Task: estimate the r2SCAN result for fcc Ir(100) with 7.6 nm⁻² of F, randomly deposited and then annealed (averaged over 2 configurations, surface cell area 118 Å²).
Answer: mean Ir-F bond length between added atoms and the substrate 2.08 Å